According to transition-state theory on optB88-vdW//r2SCAN+rVV10 (no better than guessing on published processes), the initial uptake of RuO4 with no inhibitor on bare Ru(0001) versus 4H-SiC(0001), with one H on each top Si atom (precursor at 10 Pa) (remark: r2SCAN+rVV10 missed its lab check on sticking probabilities; first steps on ideal surfaces, not a film's selectivity; this approach missed its lab check on selectivity; uptake on Ru(0001) may be too high) has a log₁₀ of the Ru(0001)-to-H-terminated SiC uptake rate ratio at 150 °C of 5.3, a log₁₀ of the Ru(0001)-to-H-terminated SiC uptake rate ratio at 250 °C of 4.8 and a log₁₀ of the Ru(0001)-to-H-terminated SiC uptake rate ratio at 350 °C of 4.5.